{"compound": "Ga1 In1 Se2", "space_group": "P3m1, #156", "system": "Pb at the Ga position (site 2 of 2), 1 in 8", "method": "PBEsol+D3(BJ)", "remark": "doubtful: it includes the strain energy of another functional's geometry", "ΔE_sub [eV]": 1.44}